Calculated properties

## Ca4IrO6 [R-3c], substitutional cadmium on the iridium site, 1 in every 4 substituted
r²SCAN results
computed largest eigenvalue gap in the neighborhood of the Fermi level: 2.771 eV
computed gap between the highest occupied and lowest unoccupied levels: 0.000 eV

## LaAuAl6 [P4/mmm]
r²SCAN results
formation energy: -0.43 eV per atom

## LaPt3Al2 [Cmcm]
r²SCAN results
lattice parameter a: 10.24 angstrom
lattice parameter b: 8.173 angstrom
lattice parameter c: 5.416 angstrom
mass per unit volume: 11.40 g cm⁻³
mean nearest-neighbour distance: 2.560 angstrom
shortest interatomic contact: 2.450 angstrom

## Cs2MnSnTe4 [Fddd], (001) face, 19.0 Å thick film
r²SCAN results
electron affinity: 3.39 eV